DFT results

| Crystal | Symmetry | System | experimental value | Method | Remark | Result |
|---|---|---|---|---|---|---|
| FeB-type TiSi(100) slab | Pnma, no. 62 | film thickness 9.7 Å | - | r2SCAN meta-GGA | - | mean distance to the nearest neighbour 2.452 Å; distance between the film's outermost nuclei 8.126 Å; shortest distance between two atoms 2.367 Å |
| ZnScSi | P-6m2, no. 187 | Sc-site Ti, with 25% titanium | - | DFT-LDA | - | density of states within about 0.4 eV of the Fermi level 0.438 states/eV per atom |
| Ag2Na3F5 | Immm, no. 71 | F-site O (site 1 of 3), with 20% oxygen | - | SCAN | doubtful | net spin moment of the cell 0.429 μB; largest spin moment on one atom 0.270 μB |
| Cu4OSe | P-43m, no. 215 | - | - | DFT (PBEsol) | - | hole mass (harmonic mean over directions) 0.418 m_e |
| Bi4Sb4S6TeSe5 | Pm | - | - | rev-vdW-DF2 | - | formation energy -0.36 eV per atom |
| HfSeTe | P3m1, no. 156 | - | - | DFT-LDA | doubtful: it includes the strain energy of another functional's geometry | formation energy -1.07 eV per atom |
| SnBiSbTe4 | R3m | sheet, 1 layer | - | SCAN | doubtful: it includes the strain energy of another functional's geometry | formation energy -0.14 eV per atom |
| YLaO2I2 | Imma, no. 74 | - | - | DFT-LDA | - | calculated band gap 3.39 eV |
| Al10Co3PtRh | Pm, no. 6 | neutral Pt-on-Co antisite defect (next to 8 Al, 1 Co and 1 Rh), 30-site supercell | - | DFT (PBEsol) | - | mean outward shift of the defect site's first shell of neighbours 0.067 Å; largest shift of a host atom 0.111 Å |
| GaBNP(11-20) slab | R3m, no. 160 | film thickness 4.8 Å | - | DFT (PBE) | - | mean distance to the nearest neighbour 1.702 Å; distance between the film's outermost nuclei 3.666 Å; shortest distance between two atoms 1.412 Å |
| BiSbTeSe2 | - | two-dimensional structure | - | WC | doubtful: it includes the strain energy of another functional's geometry | energy of mixing from BiSbTe3 and BiSbSe3 as such sheets 15.32 meV/atom |
| VNbO5(010) slab | Cm, no. 8 | film thickness 3.7 Å | - | HSE03 | - | ionization energy 7.74 eV |
| wurtzite InP | P63mc | Ge substituting for P, 25% Ge | - | HSE06 hybrid DFT | - | calculated gap between filled and empty levels 0.000 eV |
| Ag3Cd | P63/mmc | neutral Ag-on-Cd antisite, 24-atom cell, Ag-rich | - | PET-OMAD-S (machine-learned potential) | - | formation energy 0.05 eV |
| Zn3Cd2MgO6 | P31m, no. 157 | - | - | WC | doubtful: it includes the strain energy of another functional's geometry | formation energy -1.47 eV per atom |
| MoPBr | - | two-dimensional structure | - | r2SCAN meta-GGA | - | calculated band gap 0.33 eV |
| GaTlSeTe | R3m, no. 160 | Te-site Bi, substitution level 1/7 | - | r2SCAN+D3(BJ) | - | lattice constant a 4.130 Å; lattice constant c 24.58 Å; mean distance from the doped site to its 3 nearest neighbours 2.700 Å; change in volume per atom -0.019 % |
| WMoTe4 | C2/m | - | - | PET-OMat-S+D3(BJ) (machine-learned potential) | - | shear modulus (Hill average) 35.93 GPa; Young's modulus (Hill average) 87.69 GPa; Poisson's ratio (Hill average) 0.220 |
| B2CSe | R3m, no. 160 | two-dimensional structure, 2 monolayers | - | DFT-LDA | doubtful | electron affinity 3.58 eV |
| W4S3O5 | - | sheet | - | DFT (PBEsol) | - | calculated widest gap near the Fermi level 1.438 eV; calculated gap between filled and empty levels 1.438 eV |
| Ga3InMg2O8 | R-3m, no. 166 | neutral Mg vacancy, 28-site supercell | - | r2SCAN meta-GGA | - | net spin moment of the cell 2 μB; largest spin moment on one atom 0.441 μB |
| GaS | R-3m, no. 166 | Ga-site Pb, substitution level 1/14 | - | PBE+D3(BJ) | doubtful | lattice constant c 23.24 Å; change in volume per atom 3.207 % |
| monoclinic NaOH | - | neutral native H interstitial, 24-atom cell, chemical potentials of the pure elements | - | MACE-MPA-0+D3(BJ) (machine-learned potential) | - | formation energy 1.69 eV |
| ZrHf3O8 | P1, no. 1 | - | - | LAK | - | calculated widest gap near the Fermi level 4.707 eV; calculated gap between filled and empty levels 4.707 eV |
| Sc4YN5 | C2/m, no. 12 | - | - | DFT (PBE) | - | volume 12.1 Å³ per atom |
| As3SbSeTe5 | P1, no. 1 | Te-site P (site 4 of 5), substitution level 1/15 | - | DFT (PBEsol) | - | substitution energy 0.73 eV |
| Zn2Hg2S3Se | P3m1, no. 156 | - | - | PET-MAD-S 1.6 (machine-learned potential) | - | shear modulus (Hill average) 19.92 GPa; Young's modulus (Hill average) 53.81 GPa; elastic constant C11 83.78 GPa; elastic constant C12 47.26 GPa; elastic constant C13 42.29 GPa; elastic constant C33 112.3 GPa |
| rutile-type ZrO2(001) slab | - | film thickness 8.2 Å | bulk ZrO2 (phase not stated): band gap = 5.7 eV (approximate) | DFT (PBE) | - | calculated band gap 2.98 eV |
| Cd2PCl(11-20) slab | P3m1, no. 156 | film thickness 6.5 Å | - | HSE06 hybrid DFT | - | calculated smallest direct gap 1.978 eV |
| ZrTiNi8As4 | Cmmm | - | - | DFT (PBEsol) | - | density of states within about 0.4 eV of the Fermi level 0.759 states/eV per atom; energy of mixing from ZrNi4As2 and TiNi4As2 in the P42/mnm structure -1.806 meV/atom |
| Zr2Hf2S5Se3 | Cm, no. 8 | two-dimensional structure, 1L | - | PET-OMAD-S+D3(BJ) (machine-learned potential) | - | cleavage energy 0.68 J/m² |
| beta-TaNO(001) slab | P2_1/c, no. 14 | film thickness 10.1 Å | - | DFT-LDA | - | mean distance to the nearest neighbour 1.959 Å; distance between the film's outermost nuclei 9.801 Å; shortest distance between two atoms 1.896 Å |